{"compound": "S at the Σ13 (510)[001] symmetric tilt grain boundary in fcc Cu", "system": "substituting on the most open Cu site, one solute atom per 0.98 nm²", "method": "r2SCAN", "remark": "this method missed its lab check", "energy of the segregated solute minus that of the solute on a substitutional site in bulk Cu [eV]": -0.60}